Simulation summary

Cs6GaBi3 (space group P21/m, no. 11) was studied in r2SCAN+rVV10, where its calculated lowest direct energy gap with spin–orbit effects equals 0.41 eV.